InSe: monolayer InSe with 1 F and 2 O added, structure 5e0612 / PBEsol / total energy change from the initial state 0.45 eV
Si: silicon with 2 Cu and 1 H added, in charge state −1, structure ef4358 / r2SCAN meta-GGA / total energy change from the initial state -0.32 eV
AlN: AlN with 3 N, 1 Sc and 1 Si added, and 2 Al removed, in charge state +1, structure 7fcc37 / PBEsol / total energy change from the initial state -0.53 eV
MoS2: monolayer MoS2 with 2 O and 1 H added, and 1 Mo removed, structure 965eb0 / r2SCAN meta-GGA / total energy change from the initial state -4.80 eV
SiO2: α-quartz with 1 F and 2 H added, in charge state −1, structure 65ead0 / PBEsol / total energy change from the initial state -1.65 eV
Al2O3: α-Al2O3 with 1 Hf and 1 Mg added, and 3 Al removed, in charge state −1, structure c5f041 / PBEsol / total energy change from the initial state -0.40 eV
Cu: the Cu(111) surface with 1 Cu, 2 O and 1 S added, structure 16718a / PBEsol / total energy change from the initial state -0.87 eV
HfO2: monoclinic HfO2 with 2 F and 1 N added, and 2 O removed, in charge state −1, structure 3e4e06 / r2SCAN meta-GGA / total energy change from the initial state -1.13 eV